DD-PBE0 gives the N_O defect in a-In-Ga-O (In/Ga = 2/1) (at an O site originally bonded to Ga at 1.92 Å, Ga at 1.94 Å, In at 2.06 Å) (remark: a learned potential made the glass; not checked against measurements, and a related check on crystals missed; a single hole may be bound too weakly; one site in one model) an effective U of the defect of -0.36 eV. LAK on r2SCAN geometries gives an O atom (bonded to 1 Ga and 2 Zn; 3.70 Å from the defect) at an O vacancy (charge +2; the missing O was bonded to 1 In, 1 Ga and 2 Zn; nearest metals Zn at 2.4 Å, Zn at 2.4 Å, Ga at 2.6 Å, Zn at 3.3 Å and Ga at 3.4 Å) in amorphous multicomponent oxide with In, Ga and Zn cations in a mole ratio of 1:1:2 (remark: such values missed their lab check; a learned potential made the glass; includes a lasting rearrangement of the glass) a NQCC C_Q for ¹⁷O of 4.28 MHz. r2SCAN+rVV10 gives single Pb adatom on a free-standing pristine 1T-HfSe2 monolayer (where it lands) (remark: this method missed its lab check) an atom–sheet distance, measured from the sheet's mid-plane of 3.37 angstrom. rev-vdW-DF2 gives the band of the antisymmetric Mo-F stretch of F bonded to Mo (mixed with the wag of NH2 bonded to Si; motion of the slab's own bonds; 5 modes per cell) at the reacting site before the step N-MoF5* + N2H4 → N-MoF4(NHNH2)* + HF (earlier: MoF6 binds at N-H and loses F as HF; one surface proton had also moved) on β-Si3N4(0001) surface terminated with 6.0 NH2 and 6.0 NH per nm² (1.5 nm² cell) (remark: such values missed their lab check in r2SCAN+rVV10; less sure, as it couples to atoms that were held) an ω_harm (intensity-weighted mean) of 533 1/cm. r2SCAN-D4/SMD//B3LYP-D4 with no outer waters gives the aqueous conversion of [Pb(C6H5N3)(H2O)4]²⁺ (roughly square pyramidal, singlet, ligand bound by 1 ring N, protonated at ring N) to [Pb(C6H5N3)(H2O)5]²⁺ (octahedral, singlet, ligand bound by 1 ring N, protonated at ring N) (balanced by liquid water; ligand, in any protonation state: benzotriazole) (remark: not checked against measurements) a standard Gibbs energy change (ΔG°, 25 °C) of 10.0 kJ/mol. CCSD(T)//ωB97X-D3(BJ) gives the dipolar dissociation (DD) channel e⁻ + InFI2 → I⁻ + [InFI]⁺ + e⁻ (gas phase) (remark: not checked against measurements) a thermodynamic energy threshold E_thr at 0 K of 7.64 eV. harmonic transition-state theory on r2SCAN+rVV10//rev-vdW-DF2 predicts that the dissociation of adsorbed SiH2N(CH3)2 into adsorbed N(CH3)2 and SiH2 on the Si-terminated Mo3Si(110) surface (remark: the same calculation in rev-vdW-DF2 missed its lab check on barriers; further bonds break past the saddle) has a log10 of the rate constant of the forward reaction in s⁻¹ at 200 °C of 6.1, a log10 of the rate constant of the forward reaction in s⁻¹ at 300 °C of 7.5, a log10 of the rate constant of the forward reaction in s⁻¹ at 400 °C of 8.5 and a log10 kb (s⁻¹ per site, unit coverages) at 300 °C of 9.8. RPBE on r2SCAN geometries predicts that Co diffusing by the vacancy mechanism in Al1 C1 Ta2 in P63/mmc (on Al's site, paired with a vacancy of Al) (remark: the same calculation in r2SCAN missed its lab check; a lower path may be missing; diffusion in real samples may be far faster) has an Ea for diffusion, equilibrium cv, vs. bulk Al of 3.50 eV.